{"compound": "Y6AlCr2N3", "space_group": "C2/m, No. 12", "method": "PBEsol", "remark": "not the ground state", "mixing enthalpy with respect to R-3m Y2CrN and R-3m Y2AlN [meV/atom]": -13.93, "Poisson's ratio from the Hill-averaged bulk and shear moduli": 0.246, "polycrystalline longitudinal sound velocity [km s⁻¹]": 5.161, "S-wave velocity of the polycrystalline material [km s⁻¹]": 2.997, "ΘD (elastic) [K]": 369.4}